gaseous Te(OH)2⁺, doublet, cation of: dihydroxotellurium / ωB97X-D3(BJ) / minimum Te–O distance between central atom and ligand 1.864 Å / maximum centre-to-ligand Te–O distance 1.881 Å / angle between two Te–O bonds 94 deg